First-principles data

rev-vdW-DF2//r2SCAN+rVV10 predicts that the reaction [C6H6N]* + GaCl3 → Cl* + [C6H6N]GaCl2 at a full inhibitor layer of aniline (bound by aniline → C6H6N* + ½ H2; 4.5 per nm²) on bare TiN(100) (1.78 nm² cell) (remark: not checked against measurements) has a reaction energy (from the separated reactants to the adsorbed products) of 0.38 eV and a reaction energy (from the separated reactants to the separated products) of 0.57 eV.
rev-vdW-DF2//r2SCAN+rVV10 gives the reaction [C2H6N]* + MoO2Cl2 → Cl* + [C2H6N]MoO2Cl at a full inhibitor layer of (dimethylamino)trimethylsilane (bound by SiMe3(NMe2) + F* → C2H6N* + SiC3H9F; 2.5 per nm²), less one molecule per cell, on amorphous HfO2 with a surface F density of 6.7 nm⁻² (1.19 nm² surface unit cell) (remark: not checked against measurements; one patch of a glass that a learned potential made; other bonds change too; the slab has a lower form) a reaction energy (from the separated reactants to the adsorbed products) of -2.05 eV and a reaction energy (from the separated reactants to the separated products) of -0.87 eV.
r2SCAN+rVV10 gives the reaction MoO2Cl2 → MoO2Cl* + Cl* at a full inhibitor layer of acetylacetone (enol) (bound by Hacac + OH* → C5H7O2* + H2O; 2.8 per nm²) on wurtzite CoO(0001) with 5.7 bridging OH per nm² (a model of cobalt's native oxide) (1.40 nm² cell) (remark: not checked against measurements) a reaction energy (from the separated reactants to the adsorbed products) of -2.32 eV.
r2SCAN+rVV10 predicts that the reaction Mo(NMe2)3* + H2 → MoH(NMe2)2* + HNMe2 on AlN(0001), with NH2 on three in four of the top Al atoms and NH3 on the rest, carrying the product of N-H* + Mo(NMe2)4 → N-Mo(NMe2)3* + HNMe2 (1.00 nm² surface unit cell) (remark: not checked against measurements; the gaseous product is hardly bound there; the polar slab has an unscreened field; the precursor's own reaction is doubtful; the reference surface relaxed to a lower form) has a reaction energy (from the separated reactants to the adsorbed products) of 0.55 eV.
rev-vdW-DF2//r2SCAN+rVV10 predicts that the reaction O-H* + Mo(NMe2)4 → O-Mo(NMe2)3* + HNMe2 (Mo(NMe2)4 = tetrakis(dimethylamido)molybdenum) at a full inhibitor layer of bis(dimethylamino)dimethylsilane (bound by SiMe2(NMe2)2 + H* → SiC4H12N* + C2H7N; 2.1 per nm²) on amorphous SiO2 with 4.1 OH per nm² (1.45 nm² cell) (remark: not checked against measurements; one patch of a glass that a learned potential made; the slab has a lower form) has a reaction energy (from the separated reactants to the adsorbed products) of 0.08 eV and a reaction energy (from the separated reactants to the separated products) of 0.46 eV.
rev-vdW-DF2//r2SCAN+rVV10 gives the reaction Si-H* + Ru(dmbd)(CO)3 → Si-Ru(CO)3(dmbd·H)* (Ru(dmbd)(CO)3 = tricarbonyl(2,3-dimethylbutadiene)ruthenium) on H–Si(110) (every top-layer Si singly H-terminated) (1.25 nm² surface unit cell) (remark: not checked against measurements) a reaction energy (from the separated reactants to the adsorbed products) of 0.47 eV.
optB88-vdW//r2SCAN+rVV10 gives the reaction O-H* + Ru(EtCp)2 → O-Ru(EtCp)* + EtCpH (Ru(EtCp)2 = bis(ethylcyclopentadienyl)ruthenium) at a full inhibitor layer of (dimethylamino)trimethylsilane (bound by SiMe3(NMe2) + H* → SiC3H9* + C2H7N; 2.8 per nm²), less one molecule per cell, on (0001)-oriented wurtzite ZnO with a hydroxyl-terminated surface carrying 5.6 bridged OH groups/nm² (1.44 nm² surface unit cell) (remark: not checked against measurements; the polar slab has an unscreened field) a reaction energy (from the separated reactants to the adsorbed products) of 0.62 eV.
rev-vdW-DF2//r2SCAN+rVV10 gives the reaction CoCp(CO)2 → Co(CO)2* + C5H5* (CoCp(CO)2 = dicarbonyl(cyclopentadienyl)cobalt) at a full inhibitor layer of aniline (bound by aniline → C6H6N* + ½ H2; 5.4 per nm²), less one molecule per cell, on bare (111) face of copper (1.48 nm² surface unit cell) (remark: not checked against measurements; a product has no bond to the surface, and might desorb; the inhibitors move aside, over an unknown barrier) a reaction energy (from the separated reactants to the adsorbed products) of 1.91 eV.
rev-vdW-DF2//r2SCAN+rVV10 predicts that the reaction [C4H9O3P]H* + Hf(NMe2)4 → [C4H9O3P]Hf(NMe2)3* + HNMe2 (Hf(NMe2)4 = tetrakis(dimethylamido)hafnium) at a full inhibitor layer of butylphosphonic acid (bound by BuPO3H2 → PC4H10O3* + ½ H2; 5.4 per nm²), less one molecule per cell, on bare Co(0001) (1.47 nm² cell) (remark: not checked against measurements) has a reaction energy (from the separated reactants to the adsorbed products) of 1.43 eV and a reaction energy (from the separated reactants to the separated products) of 1.02 eV.
r2SCAN+rVV10 predicts that the reaction C6H17N2Si* → CH2* + C5H15N2Si* at a full inhibitor layer of bis(dimethylamino)dimethylsilane (bound by SiMe2(NMe2)2 → SiC6H17N2* + ½ H2; 1.9 per nm²) on bare (0001) face of ruthenium (1.57 nm² surface unit cell) (remark: this method missed its lab check on layers' densities and losses; the products may lie far above their lowest places) has a reaction energy (to the adsorbed products) of -0.36 eV.
rev-vdW-DF2//r2SCAN+rVV10 gives the reaction O-H* + HfCp(NMe2)3 → O-Hf(NMe2)3* + CpH (HfCp(NMe2)3 = (cyclopentadienyl)tris(dimethylamido)hafnium) on hydroxylated (0001) surface of hexagonal La2O3 with 10.0 OH groups per nm² (1.20 nm² surface unit cell) (remark: not checked against measurements; other bonds change too; the slab has a lower form; the surface has many forms, and lower ones may exist) a reaction energy (from the separated reactants to the adsorbed products) of -1.04 eV, a reaction energy (from the separated reactants to the separated products) of -0.69 eV and a desorption energy of the gaseous product of 0.35 eV.
ωB97M-V//r2SCAN+rVV10 predicts that the reaction O-[C5H13O2Si]* + HfCl4 → O-HfCl3* + [C5H13O2Si]Cl at a full inhibitor layer of trimethoxy(propyl)silane (bound by Si(nPr)(OMe)3 + H* → SiC5H13O2* + CH4O; 2.0 per nm²), less one molecule per cell, on amorphous WO3 with 4.1 OH per nm² (a model of tungsten's native oxide) (1.46 nm² cell) (remark: not checked against measurements; one patch of a glass that a learned potential made; the by-product is still bonded) has a reaction energy (from the separated reactants to an intermediate that still holds the by-product) of 0.52 eV.
r2SCAN+rVV10 gives the reaction N-H* + Ru(tmm)(CO)3 → N-Ru(CO)3(tmm·H)* (Ru(tmm)(CO)3 = tricarbonyl(trimethylenemethane)ruthenium) on β-Si3N4(0001) with 6.0 Si-H and 6.0 NH per nm² (1.50 nm² cell) (remark: not checked against measurements) a reaction energy (from the separated reactants to the adsorbed products, with the surface annealed) of 0.23 eV.
optB88-vdW//r2SCAN+rVV10 gives the reaction Ge-H* + MoCl5 → Ge-MoCl4* + HCl on Ge(100)-(2×1):H with one H per dimer atom (1.28 nm² surface unit cell) (remark: not checked against measurements) a reaction energy (from the separated reactants to the adsorbed products) of -0.89 eV, a reaction energy (from the separated reactants to the separated products) of -0.64 eV and a desorption energy of the gaseous product of 0.25 eV.
rev-vdW-DF2//r2SCAN+rVV10 predicts that the reaction Ru(tmm)(CO)3 → Ru(tmm)(CO)2* + CO (Ru(tmm)(CO)3 = tricarbonyl(trimethylenemethane)ruthenium) at a full inhibitor layer of butylphosphonic acid (bound by BuPO3H2 + OH* → PC4H10O3* + H2O; 3.4 per nm²) on a-MoO3 with 4.1 OH/nm² (Mo native oxide model) (1.46 nm² surface unit cell) (remark: not checked against measurements; a structure isn't fully relaxed; one patch of a glass that a learned potential made) has a reaction energy (from the separated reactants to the separated products) of 1.47 eV.
RPBE//r2SCAN+rVV10 predicts that the reaction MoO2Br2 → MoOBr2* + O* on bare cubic TaN(100), distorted (1.54 nm² surface unit cell) (remark: not checked against measurements; a structure isn't fully relaxed; its electronic state is in doubt; other bonds change too; the ideal slab's distortion is peculiar to this cell; the product is barely a minimum) has a reaction energy (from the separated reactants to the adsorbed products) of -3.07 eV.
optB88-vdW//r2SCAN+rVV10 gives the reaction WF6 → WF5* + F* at a full inhibitor layer of acetylacetone (enol) (bound by Hacac → C5H7O2* + ½ H2; 2.7 per nm²) on bare (110) face of tungsten (1.48 nm² surface unit cell) (remark: not checked against measurements; the inhibitors move aside, over an unknown barrier) a reaction energy (from the separated reactants to the adsorbed products) of 0.66 eV.
r2SCAN+rVV10 gives the reaction Ru(C6H6)* + H2 → RuH(C6H6·H)* on hydroxylated monoclinic ZrO2(-111), with 4.5 bridging OH per nm², carrying the product of Ru(C6H6)(chd) → Ru(C6H6)* + chd (1.33 nm² surface unit cell) (remark: not checked against measurements; the path runs on past a lower product) a reaction energy (from the separated reactants to the adsorbed products) of -0.04 eV.
optB88-vdW//r2SCAN+rVV10 predicts that the reaction [C4H9S]* + MoO2Cl2 → Cl* + [C4H9S]MoO2Cl at a full inhibitor layer of butanethiol (bound by BuSH → C4H9S* + H*; 4.4 per nm²), less one molecule per cell, on bare Pnma-NiSi(010) (b < a, c) (1.13 nm² surface unit cell) (remark: not checked against measurements; other bonds change too; the reference layer relaxed to a lower form; the slab has a lower form) has a reaction energy (from the separated reactants to the adsorbed products) of -0.55 eV and a reaction energy (from the separated reactants to the separated products) of 0.38 eV.
optB88-vdW//r2SCAN+rVV10 gives the reaction [C4H9S]* + ZnEt2 → Et* + [C4H9S]ZnEt (ZnEt2 = diethylzinc) at a full inhibitor layer of butanethiol (bound by BuSH → C4H9S* + ½ H2; 5.9 per nm²) on bare Mo(110) (1.54 nm² cell) (remark: not checked against measurements) a reaction energy (from the separated reactants to the separated products) of 3.00 eV.
HSE06-D3(BJ)//r2SCAN+rVV10 predicts that the reaction Ru(EtCp)2 → Ru(EtCp)* + EtCp* (Ru(EtCp)2 = bis(ethylcyclopentadienyl)ruthenium) at a full inhibitor layer of aniline (bound by aniline → C6H6N* + H*; 2.7 per nm²), less one molecule per cell, on pristine amorphous Al2O3 (1.11 nm² surface unit cell) (remark: not checked against measurements; one patch of a glass that a learned potential made) has a reaction energy (from the separated reactants to the adsorbed products) of 2.38 eV.
rev-vdW-DF2//r2SCAN+rVV10 predicts that the reaction RuCp2 → C10H9Ru* + H* (by C-H scission; RuCp2 = bis(cyclopentadienyl)ruthenium) on bare W-terminated (0001) WC (0.88 nm² surface unit cell) (remark: not checked against measurements) has a reaction energy (from the separated reactants to the adsorbed products, with the surface annealed) of -3.21 eV.
optB88-vdW//r2SCAN+rVV10 gives the reaction [C4H9S]* + MoCl5 → Cl* + [C4H9S]MoCl4 at a full inhibitor layer of butanethiol (bound by BuSH → C4H9S* + ½ H2; 7.0 per nm²), less one molecule per cell, on bare (111) face of rhodium (0.99 nm² surface unit cell) (remark: not checked against measurements; its electronic state is in doubt; r2SCAN+rVV10's magnetism here may be an artefact; the reference layer relaxed to a lower form) a reaction energy (from the separated reactants to the separated products) of 0.81 eV.